First-principles data

Crystal; Symmetry; Case; Theory; Remark; Result; observed
FeMnPd2; I-4m2; -; PBE; not the ground state; "theoretical density 9.284 g/cm^3; nearest-neighbor distance averaged over all atoms 2.688 angstrom; a-axis length 3.801 angstrom; unit-cell parameter c 8.012 angstrom; average Pd-site bond length (12 nearest neighbors) 2.737 angstrom"; -
Sb4SeS; P-3m1; -; r²SCAN+D3(BJ); -; "theoretical density 6.088 g/cm^3; nearest-neighbor distance averaged over all atoms 2.836 angstrom; a-axis length 4.094 angstrom; unit-cell parameter c 22.48 angstrom; average Sb-site bond length (6 nearest neighbors) 3.023 angstrom"; -
cobalt (Co); Fm-3m; ferromagnetic (111) planes stacked antiferromagnetically; PBEsol; -; "theoretical density 9.925 g/cm^3; nearest-neighbor distance averaged over all atoms 2.407 angstrom"; Co (α, fcc, Fm-3m): density 8.7 g/cm³ (high-temperature phase)
Ni6CSn2; P-62m; -; PBE; -; "theoretical density 8.843 g/cm^3; nearest-neighbor distance averaged over all atoms 2.276 angstrom; a-axis length 6.582 angstrom; unit-cell parameter c 3.011 angstrom; average C-site bond length (9 nearest neighbors) 2.156 angstrom"; -
ordered WSe0.5Te1.5; P-6m2; -; rev-vdW-DF2; -; "theoretical density 9.412 g/cm^3; nearest-neighbor distance averaged over all atoms 2.674 angstrom; a-axis length 3.480 angstrom; average W-site bond length (6 nearest neighbors) 2.687 angstrom"; -
AlInN3Y; P3m1; -; PBEsol; -; "theoretical density 6.430 g/cm^3; nearest-neighbor distance averaged over all atoms 2.235 angstrom; a-axis length 3.232 angstrom; unit-cell parameter c 7.783 angstrom; average Al-site bond length (6 nearest neighbors) 2.166 angstrom"; -
O7TeZn4; F-43m; -; PBEsol; -; "theoretical density 5.266 g/cm^3; nearest-neighbor distance averaged over all atoms 1.925 angstrom; a-axis length 8.582 angstrom; average Zn-site bond length (4 nearest neighbors) 1.938 angstrom"; -
ordered Zr0.4Ti0.6N; I4/mmm; -; r2SCAN; -; "theoretical density 6.150 g/cm^3; nearest-neighbor distance averaged over all atoms 2.144 angstrom; a-axis length 3.115 angstrom; unit-cell parameter c 22.04 angstrom; average Zr-site bond length (6 nearest neighbors) 2.213 angstrom"; -